Calculated properties

zircon-type scandium(III) phosphate, under uniaxial strain of +1.5% in the [110] direction, other dimensions fixed / DFT (PBEsol) / static relative permittivity 11.7
PdTa2Se6, sheet, uniaxial strain εyy = +1.6%, y in-plane and ⊥ shortest lattice vector / DFT (PBEsol) / near-Fermi-level density of states (DOS, window half-width ≈ 0.2 eV) 0.162 states/eV per atom / energy relative to the unstrained structure 2.072 meV/atom / uniaxial membrane stress (negative in compression) 1.213 N/m
ordered MgS0.75Te0.25 (Pm), +2.25% uniaxial deformation along [010] / PBE0@PBE / calculated lowest direct band-gap energy E_dir 3.820 eV
VTaN2 (P4/mmm), under an applied pressure of 5 GPa / DFT (PBEsol) / near-Fermi-level density of states (DOS, window half-width ≈ 0.2 eV) 0.713 states/eV per atom / average vF 4.996 10⁵ m/s
NiFeO2 (C2/m), -0.75% uniaxial deformation along [010] / DFT (PBEsol) / longest center-to-vertex distance in the Ni coordination polyhedron 2.097 Å / mean transverse strain ε_trans 0.258 %
FeCoPtNi (Pmmm), +2% uniaxial strain along [010] / DFT (PBEsol) / near-Fermi-level density of states (DOS, window half-width ≈ 0.2 eV) 0.714 states/eV per atom / average vF 3.468 10⁵ m/s / spin polarization around the Fermi energy -42.38 % / largest single-site spin moment (m_max) 2.852 μB / energy relative to the unstrained structure 2.650 meV/atom / applied uniaxial stress (σ > 0 for tension) 3.692 GPa
CsO3Cl (Pnma), +2.4% biaxial strain in the (001) plane / r2SCAN meta-GGA / effective mass of electrons 2.07 m0
ZnW6SiSe6 (P-6), +1.5% uniaxial deformation along [0001] / PET-MAD-S 1.6 (machine-learned potential) / energy relative to the unstrained structure 2.956 meV/atom / applied uniaxial stress (σ > 0 for tension) 3.291 GPa